Q: What does r²SCAN give for the (103) surface of Pd2Be (space group I4/mmm) (ending in Pd over Be)?
A: The outward shift δz of outer Pd atoms with respect to mid-slab is -0.04 Å.

Task: estimate the HSE result for a vacant Cd site in tetragonal Mg2CdZnS4 (magnesium cadmium zinc sulfide) (space group I-42m, #121) (remark: further charges may be stable).
Answer: (2+/0) level relative to the valence band maximum 1.02 eV, (2+/0) level's depth below the conduction band minimum 2.43 eV, (0/2-) level relative to the valence band maximum 1.46 eV and (0/2-) level's depth below the conduction band minimum 2.00 eV

Task: estimate the r²SCAN result for a (110)-oriented surface of cubic Sc2PtZn intermetallic (space group Fm-3m, #225) (outermost layer Sc2PtZn, subsurface Sc2PtZn).
Answer: outward shift δz of outer Sc atoms with respect to mid-slab 0.07 Å, outward shift δz of outer Pt atoms with respect to mid-slab -0.34 Å and outward shift δz of outer Zn atoms with respect to mid-slab 0.00 Å

Q: What does r²SCAN give for a (100)-oriented surface of orthorhombic La2NiRhGe4 (lanthanum nickel rhodium germanide) (space group Amm2, #38) (outermost layer LaNiGe2, subsurface LaRhGe2 and, on the other side, outermost layer LaRhGe2, subsurface LaNiGe2)?
A: The average surface formation energy is 1.13 J/m2 and the directionally averaged mean tensile surface stress f is 2.2 N/m.

Q: What does r2SCAN+rVV10 give for a tetragonal In4As3Te(101) slab (space group I-42m, #121) (outermost layer a half layer of Te, subsurface In)?
A: The average surface formation energy is 0.49 J/m2 and the directionally averaged mean tensile surface stress f is 1.5 N/m.

Task: estimate the r²SCAN result for a neutral vacant Ho site in tetragonal BaHo2PdO5 (barium holmium palladium oxide) (space group P4/mbm, #127) (at the Ho-rich extreme).
Answer: formation energy without structural relaxation 13.88 eV

Task: estimate the r2SCAN with HSE06 band edges result for F on the O site in tetragonal Pb2ZrTiO6 (lead zirconium titanium oxide) (space group P4mm, #99) (at (0.5, 0.5, 0.85) on the 1b Wyckoff position) (remark: further charges may be stable).
Answer: 0–0 transition energy for hole capture starting from charge state 0 2.78 eV, relaxation energy for hole capture in charge state 0 0.80 eV, mean energy of the phonons coupled to hole capture by a centre of charge 0 81 meV, Huang–Rhys factor (lower bound) for hole capture in the 0 charge state 9.9, classical activation barrier to radiationless hole capture at a centre of charge 0 1.22 eV and emission peak energy for radiative hole capture in charge state 0 1.98 eV

Task: estimate the r2SCAN+rVV10 result for the (100) surface of Sr2MgBiSb (space group Cmc21) (ending in Sr2MgBiSb over Sr2MgBiSb, from the bulk band edges).
Answer: IP 4.0 eV